Computed values

At the r2SCAN level, tetragonal yttrium oxytungstate (P4$_2$/mnm) shows a gap slope with pressure of 16.7 meV/GPa, a calculated gap slope with log volume of -2.91 eV, a calculated least direct gap slope with log volume of -2.91 eV and a hydrostatic bulk modulus of 174 GPa. According to r2SCAN, cubic Sc$_2$RhCu (Fm-3m) has a bulk modulus of 121 GPa.